Computed values

RbSrNpBr6 (space group P-31c, No. 163) / r2SCAN+rVV10 / n-type DOS effective mass 16 m_0 / effective density of states in the conduction band at 300 K 1.6e+21 cm^-3 / energy of the next same-spin conduction band above the lowest conduction band 0.00 eV / absolute energy difference between the majority- and minority-spin conduction band edges 0.78 eV / mh* (DOS) 11 m_0 / effective valence band density of states (300 K) 8.6e+20 cm^-3